1. CoZrH2 (Cmmm): PET-OMat-S (machine-learned potential) atomic volume 8.8 Å³/atom
2. InAl3N4 (P3m1), -2% biaxial strain in the (0001) plane: PET-MAD-S 1.6 (machine-learned potential) atomic volume 11.3 Å³/atom